* amorphous In-Ga oxide (In:Ga = 2:1), In atom (bonded to 6 O; 3.37 Å from the defect) at an O vacancy (charge +2; the missing O was bonded to 2 In and 1 Ga; nearest metals Ga at 2.0 Å, In at 2.0 Å, In at 2.5 Å, In at 3.4 Å and In at 3.4 Å): LAK on r2SCAN geometries (remark: such values missed their lab check, which had only other elements; a learned potential made the glass) quadrupole coupling C_Q of ¹¹⁵In 107 MHz